First-principles data

Within PBEsol ΔSCF on r²SCAN+rVV10 geometries, a C atom (bonded to 3 H and N; one of 4 alike) of intact adsorbed SiMe2(NMe2)2 on clean (110) surface of GaAs (coverage 0.74 per nm²) (remark: its lab check passed, but had no case like this) is found to have a C 1s core ionization energy (relative to the vacuum level of the surface with no adsorbate, calibrated using one experimental peak) of 290.87 eV.
Within r²SCAN ΔSCF on r²SCAN+rVV10 geometries, a C atom (in C3H9O5Si; bonded to 3 H and O; one of 3 alike) of the adsorbed product of the step O-SiMe(OMe)2* + O3 → O-Si(OMe)2(OOOMe)* (earlier: SiMe(OMe)3 binds at O-H and loses OMe as MeOH) on α-cristobalite SiO2 (101) with silanol number αOH = 4.9 nm⁻² (single silanols) (coverage 0.61 per nm²) (remark: its lab check passed, but had no case like this; the product may have lower forms) is found to have a C 1s core ionization energy (relative to the vacuum level of the surface with no adsorbate, calibrated using one experimental peak) of 292.46 eV.
Within HSE06 ΔSCF on r²SCAN+rVV10 geometries, a surface C atom (bonded to 3 Si, and to O of the adsorbate; level with the adsorbate-free surface's top heavy atom) beside reacted O2 (turned into HO2 (with H from the slab, on C)) on 4H-SiC(000-1) surface with each topmost C atom capped by one H atom (coverage 1.02 per nm²) (remark: other products may be lower) is found to have a C 1s core ionization energy (relative to the vacuum level of the surface with no adsorbate, calibrated using one experimental peak) of 287.83 eV and a C 1s relative binding energy (substrate line set to zero) of 1.86 eV.
A C atom (in a molecule with no bond to the surface; bonded to 3 H and C; one of 2 alike) of intact adsorbed 3-hexyne on am-HfO2 with a surface OH concentration of 6.7 per nm² (coverage 0.84 per nm²) was studied in HSE06 ΔSCF on r²SCAN+rVV10 geometries (remark: its lab check passed, but had no case like this; one small patch, and a learned potential made the glass), where its C 1s core ionization energy (relative to the vacuum level of the surface with no adsorbate, calibrated using one experimental peak) equals 289.50 eV.
Within HSE06 ΔSCF on r²SCAN+rVV10 geometries, a C atom (in C2H5Zn; bonded to 3 H and C) of the adsorbed product of the step O-H* + ZnEt2 → O-ZnEt* + C2H6 on am-Al2O3 with a surface OH concentration of 7.2 per nm² (coverage 0.90 per nm²) (remark: its lab check passed, but had no case like this; one small patch, and a learned potential made the glass; the surface is metastable, as it has a lower form; the product may have lower forms) is found to have a C 1s core ionization energy (relative to the vacuum level of the surface with no adsorbate, calibrated using one experimental peak) of 290.10 eV.
Within r²SCAN ΔSCF on r²SCAN+rVV10 geometries, a C atom (in C2H6N; bonded to 3 H and N; one of 2 alike) of the adsorbed product of the step Ti(NMe2)4 → Ti(NMe2)3* + NMe2* on half-monolayer (2×1) phase of O in triply coordinated sites on W(110) (coverage 0.88 per nm²) (remark: its lab check passed, but had no case like this; the product may have lower forms) is found to have a C 1s binding energy (referenced to the Fermi level, calibrated to one measured line) of 285.24 eV.
Within PBEsol ΔSCF on r²SCAN+rVV10 geometries, a C atom (in C2H6N; bonded to 3 H and N; one of 2 alike) of reacted Sn(NMe2)4 (split into C6H18N3Sn (on Al) and C2H6N (on Al)) on bare Al(111) (coverage 0.91 per nm²) (remark: its lab check passed, but had no case like this; other products may be lower) is found to have a C 1s binding energy (referenced to the Fermi level, calibrated to one measured line) of 285.42 eV.
A C atom (bonded to 3 H and C; C-C 1.53 Å; one of 3 alike) of intact adsorbed Hf(NEtMe)4 on Mo(110), with half a layer of O in threefold hollows (2×1) (coverage 0.55 per nm²) was studied in RPBE ΔSCF on r²SCAN+rVV10 geometries (remark: its lab check passed, but had no case like this; at best metastable, as a reacted form is lower), where its C 1s binding energy (referenced to the Fermi level, calibrated to one measured line) equals 284.65 eV.
Within PBEsol ΔSCF on r²SCAN+rVV10 geometries, a C atom (in C5O5W; bonded to O and W; one of 5 alike) of reacted W(CO)6 (split into C5O5W (on Ge) and CO (on Ge)) on bare Ge(100) p(2×2) surface with tilted dimers (coverage 0.78 per nm²) (remark: its lab check passed, but had no case like this; other products may be lower; less sure, as electrons probably drifted into a level that the hole pulls down) is found to have a C 1s core ionization energy (relative to the vacuum level of the surface with no adsorbate, calibrated using one experimental peak) of 291.01 eV.
A C atom (in C8H21N2Si; bonded to 3 H and C; one of 6 alike) of reacted SiH2(NHtBu)2 (split into C8H21N2Si (on Si) and H (on Si)) on bare Si(100) p(2×2) surface with tilted dimers (coverage 0.42 per nm²) was studied in PBEsol ΔSCF on r²SCAN+rVV10 geometries (remark: its lab check passed, but had no case like this; other products may be lower), where its C 1s core ionization energy (relative to the vacuum level of the surface with no adsorbate, calibrated using one experimental peak) equals 289.88 eV.
A C atom (in C2H6Al; bonded to 3 H and Al; C-Al 1.98 Å) of the adsorbed product of the step AlMe3 → AlMe2* + Me* on bare InP(110) (coverage 0.68 per nm²) was studied in PBEsol ΔSCF on r²SCAN+rVV10 geometries (remark: its lab check passed, but had no case like this; the product may have lower forms), where its C 1s core ionization energy (relative to the vacuum level of the surface with no adsorbate, calibrated using one experimental peak) equals 288.54 eV.
Within PBEsol ΔSCF on r²SCAN+rVV10 geometries, a C atom (in C6H7; bonded to H and 2 C, and to Ni of the surface; one of 3 alike) of reacted Pt(MeCp)Me3 (split into C2H6Pt (on Ni and Si), C6H7 (on Ni and Si) and CH3 (on Si)) on clean NiSi(010) (Pnma setting, b the shortest axis) (coverage 0.89 per nm²) (remark: its lab check passed, but had no case like this; the thin slab distorts; the surface is metastable, as it has a lower form; other products may be lower) is found to have a C 1s binding energy (referenced to the Fermi level, calibrated to one measured line) of 284.39 eV.
A C atom (bonded to H and 3 F) of intact adsorbed CHF3 on bare monoclinic ZrO2(-111) (coverage 0.75 per nm²) was studied in r²SCAN ΔSCF on r²SCAN+rVV10 geometries (remark: its lab check passed, but had no case like this; less sure, as electrons probably drifted into a level that the hole pulls down), where its C 1s core ionization energy (relative to the vacuum level of the surface with no adsorbate, calibrated using one experimental peak) equals 297.86 eV.
Within r²SCAN ΔSCF on r²SCAN+rVV10 geometries, a C atom (in C9H21O3Ti; bonded to H, O and 2 C; one of 3 alike) of the adsorbed product of the step O-H* + Ti(OiPr)4 → O-Ti(OiPr)3* + iPrOH on OH-terminated bixbyite In2O3(111) with a bridging OH density of 3.4 nm⁻² (coverage 0.56 per nm²) (remark: its lab check passed, but had no case like this; the product may have lower forms) is found to have a C 1s core ionization energy (relative to the vacuum level of the surface with no adsorbate, calibrated using one experimental peak) of 290.82 eV.
A C atom (in C4H10AlO; bonded to H, O and 2 C) of reacted AlMe2(OiPr) (split into C4H10AlO (on Ga and N) and CH3 (on Ga)) on clean (10-10) surface of GaN (coverage 1.01 per nm²) was studied in PBEsol ΔSCF on r²SCAN+rVV10 geometries (remark: its lab check passed, but had no case like this; other products may be lower), where its C 1s core ionization energy (relative to the vacuum level of the surface with no adsorbate, calibrated using one experimental peak) equals 291.64 eV.
Within RPBE ΔSCF on r²SCAN+rVV10 geometries, a C atom (bonded to H and 2 C; one of 5 alike) of intact adsorbed SiPh(OMe)3 on Cu(111) (clean surface) (coverage 0.67 per nm²) (remark: its lab check passed, but had no case like this) is found to have a C 1s binding energy (referenced to the Fermi level, calibrated to one measured line) of 284.27 eV.
Within HSE06 ΔSCF on r²SCAN+rVV10 geometries, a C atom (bonded to 3 H and Ga, and to Al of the surface; C-Ga 2.10 Å, C-surface Al 2.08 Å) of intact adsorbed GaMe3 on F/AlN(0001) at θ = 0.75 F per surface Al (coverage 1.00 per nm²) (remark: its lab check passed, but had no case like this; the slab has an unscreened polarization field; the slab's own field lowers the top's lines by roughly 0.55 eV against the substrate's; at best metastable, as a reacted form is lower; a bond of the surface opens) is found to have a C 1s core ionization energy (relative to the vacuum level of the surface with no adsorbate, calibrated using one experimental peak) of 289.84 eV.
A C atom (bonded to 3 F and C; one of 2 alike) of intact adsorbed hexafluoroacetylacetone (enol) on Pd(111) (clean surface) (coverage 0.95 per nm²) was studied in r²SCAN ΔSCF on r²SCAN+rVV10 geometries (remark: its lab check passed, but had no case like this), where its C 1s binding energy (referenced to the Fermi level, calibrated to one measured line) equals 291.16 eV.
Within r²SCAN ΔSCF on r²SCAN+rVV10 geometries, a C atom (bonded to H, 2 C and Mo; C-C 1.39 to 1.42 Å, C-Mo 2.40 Å; one of 5 alike) of intact adsorbed Mo(C6H6)2 on Ru(0001) (clean surface) (coverage 0.99 per nm²) (remark: its lab check passed, but had no case like this; partly dissociated, with a bond stretched by over 18%; at best metastable, as a reacted form is lower; a charge-transfer final state, so the main line may lie higher) is found to have a C 1s binding energy (referenced to the Fermi level, calibrated to one measured line) of 284.87 eV.
Within r²SCAN ΔSCF on r²SCAN+rVV10 geometries, a C atom (in C4H8O; bonded to H, O and C, and to O of the surface) of reacted butanal (turned into C4H9O2 (with OH from the slab, on Ti)) on hydroxylated anatase TiO2(001) surface (4.7 terminal OH/nm²) (coverage 0.78 per nm²) (remark: the real surface's full reconstruction is left out; other products may be lower) is found to have a C 1s core ionization energy (relative to the vacuum level of the surface with no adsorbate, calibrated using one experimental peak) of 293.26 eV.
Within HSE06 ΔSCF on r²SCAN+rVV10 geometries, a C atom (bonded to H and 2 C, and to Si of the surface) of intact adsorbed RuCp2 on bare Si0.5Ge0.5(100), with buckled dimers (p(2×2)) (coverage 0.82 per nm²) (remark: its lab check passed, but had no case like this; one random arrangement of the alloy; partly dissociated, with a bond stretched by over 18%) is found to have a C 1s core ionization energy (relative to the vacuum level of the surface with no adsorbate, calibrated using one experimental peak) of 289.28 eV.
Within PBEsol ΔSCF on r²SCAN+rVV10 geometries, a C atom (in C4H12NSi; bonded to 3 H and Si) of reacted SiMe3(NMe2) (split into C4H12NSi (on Ta), CH2 (on Ta) and H (on Ta)) on bare θ-TaN(0001), ending in Ta (coverage 1.12 per nm²) (remark: its lab check passed, but had no case like this; the surface is metastable, as it has a lower form; other products may be lower) is found to have a C 1s binding energy (referenced to the Fermi level, calibrated to one measured line) of 284.07 eV.
Within r²SCAN ΔSCF on r²SCAN+rVV10 geometries, a C atom (in CH3Al; bonded to 3 H and Al, and to Ti of the surface) of the adsorbed product of the step AlMe2* → AlMe* + Me* (earlier: AlMe3 monomer dissociates at its bond to Me) on clean (100) surface of TiN (coverage 0.86 per nm²) (remark: its lab check passed, but had no case like this; the program warned about the relaxation's electronic state; the product may have lower forms) is found to have a C 1s binding energy (referenced to the Fermi level, calibrated to one measured line) of 283.95 eV.
Within HSE06 ΔSCF on r²SCAN+rVV10 geometries, a C atom (in C4H12NSi; bonded to 3 H and Si; one of 2 alike) of reacted SiMe3(NMe2) (split into C4H12NSi (on C) and CH3 (on C)) on clean, symmetrically dimerized (2×1) diamond(100) surface (coverage 0.99 per nm²) (remark: its lab check passed, but had no case like this; other products may be lower) is found to have a C 1s core ionization energy (relative to the vacuum level of the surface with no adsorbate, calibrated using one experimental peak) of 289.77 eV and a C 1s relative binding energy (substrate line set to zero) of -1.23 eV.